Simulation summary

HSE06 on r²SCAN+rVV10 geometries gives the polar Pca2₁ phase of Hf0.5Zr0.5O2 with 6.25 cat.% Ba and 12.5 cat.% Ta (stress-free, one quasi-random Hf13Zr13Ta4Ba2O64 cell, uniform polarization reversal with oxygen crossing the cation planes, through Pbcm) a computed band gap (at the transition state) of 4.81 eV.
HSE06 on r²SCAN+rVV10 geometries gives polar orthorhombic Hf0.5Zr0.5O2 (space group 29) with cation-site Ca at 6.25% and compensating O vacancies on 3.12% of the O sublattice ((111) film at 0% biaxial strain, one quasi-random Hf15Zr15Ca2O62 cell, uniform polarization reversal with the polar and spacer layers swapping roles) a computed band gap (at the transition state) of 5.29 eV.
HSE06 on r²SCAN+rVV10 geometries gives Mg-Ti co-doped wurtzite AlN with 16.7% Mg and 16.7% Ti on the cation sites ((0001) film at -2% biaxial strain, one quasi-random Al32Mg8Ti8N48 cell, lowest unconstrained path found for polarization reversal in 48 formula units) a computed band gap (at the transition state) of 2.74 eV.
HSE06 on r²SCAN+rVV10 geometries predicts that Li-Y co-doped wurtzite ZnO with 8.33% Li and 8.33% Y on the cation sites (stress-free, one quasi-random Zn40Li4Y4O48 cell) (remark: this method missed its lab check) has a computed band gap (counting any defect levels) of 2.74 eV.
r²SCAN+rVV10 predicts that H-MoSTe (Te-Mo-S upward) on MoSe2, AbA BcB stacked heterobilayer (sites lettered from the bottom, anions in capitals, strained to a common lattice) (remark: not checked against measurements) has a computed band gap of 0.59 eV.
DFT-HSE06 gives cation–anion co-doped tetragonal ZrO2 (P42/nmc) with Y on 6.25% of cation sites and Cl on 3.12% of anion sites (stress-free, one quasi-random Zr30Y2O62Cl2 cell) (remark: not checked against measurements; the tetragonal cell is distorted, and is tetragonal only on average) a computed band gap (counting any defect levels) of 5.26 eV.
rev-vdW-DF2 gives a 0°-aligned MgCl2-on-PtS2 heterobilayer in the AbC AbC registry (sites lettered from the bottom, anions in capitals, strained to a common lattice) (remark: not checked against measurements) a computed band gap of 1.71 eV.
DFT-PBEsol gives sphalerite-structure AlN:(Be,Hf) with 12.5 at.% Be and 12.5 at.% Hf relative to all cations (stress-free, one quasi-random Al36Be6Hf6N48 cell) (remark: the same calculation in HSE06 missed its lab check) a computed band gap (counting any defect levels) of 2.42 eV.